Simulation summary

When Rb2Au2HfS4 (C222) is calculated with HISS+SOC, the calculated band gap Eg is 2.20 eV.
We ran HSE on AgAl4 (R-3m) and found that its electronic density of states near the Fermi level (within about 0.2 eV) is 0.258 states/eV per atom.
When BCYZn (P4/nmm) is calculated with GGA-PBEsol, the V/N is 12.9 A^3/atom.
We ran r²SCAN on FLaO3Te (P-1) and found that its unit-cell edge length a is 4.633 Å, its b lattice parameter is 6.932 Å, its lattice constant c is 7.396 Å, its mass per unit volume is 4.729 g/cm^3, its mean distance to the closest neighbouring atom is 2.027 Å and its shortest bond length from Te to its first coordination sphere is 1.847 Å.